We ran SevenNet-l3i5 (machine-learned potential) on ferroelectric lithium niobate in #161 (starting from the monoclinic Cc structure) and found that its E − E(R-3c) is -30.11 meV/atom.
We ran GGA-PBEsol on Ge3Si5 in #8 (remark: without LO-TO splitting) and found that its top zone-centre optical mode is 487 cm-1.